{"compound": "BiRhBr₆", "system": "neutral bismuth vacancy in a sheet, supercell of 32 atoms", "method": "vdW-DF2", "net spin magnetisation per cell [Bohr magnetons]": 3, "maximum local spin moment [Bohr magnetons]": 0.330}
{"compound": "Mg2Ga", "space_group": "R32", "system": "neutral B interstitial, 24-atom cell, Ga-rich", "method": "PET-OMAD-S (machine-learned potential)", "formation energy [eV]": 0.97}
{"compound": "TiAuIn₂", "space_group": "P4/mmm, No. 123", "system": "lead replacing indium, 1 of 16 replaced", "method": "DFT-PBEsol", "ΔE_sub [eV]": 0.67}
{"compound": "ordered Ti₂Ge₀.₅Si₀.₅", "space_group": "P4/mcc, No. 124", "method": "DFT-PBEsol", "near-Fermi-level density of states (DOS, window half-width ≈ 0.4 eV) [states/eV per atom]": 0.651, "G_VRH [GPa]": 102.2, "isotropic Young's modulus in the Voigt–Reuss–Hill (VRH) scheme [GPa]": 248.0, "elastic tensor component C11 [GPa]": 246.0, "elastic tensor component C12 [GPa]": 98.23, "elastic tensor component C13 [GPa]": 77.40}
{"compound": "In₃Ga₂AsSb₄", "space_group": "Imm2, No. 44", "method": "DFT-HSE06", "remark": "doubtful: the gap is so narrow that the bands may be inverted", "hole eff. mass (directional harmonic avg.) [mₑ]": 0.049}
{"compound": "Cd₃Zn₄S₃Te₄", "space_group": "R3m, No. 160", "system": "selenium replacing sulfur (site 2 of 3), 1 of 9 replaced", "method": "DFT-HSE06", "remark": "doubtful: it includes the strain energy of another functional's geometry", "ΔE_sub [eV]": 0.00}
{"compound": "Hg₂Ge₂P₃As", "space_group": "C2, No. 5", "system": "selenium replacing phosphorus (site 2 of 2), 1 of 12 replaced", "method": "PET-MAD-S 1.6 (machine-learned potential)", "ΔE_sub [eV]": -0.11}
{"compound": "Ba₃SrPt₃ (0001) surface", "space_group": "R-3, No. 148", "system": "12.0 Å thin film", "method": "DFT (LDA)", "remark": "doubtful: it includes the strain energy of another functional's geometry", "E_surf [J m-2]": 0.52}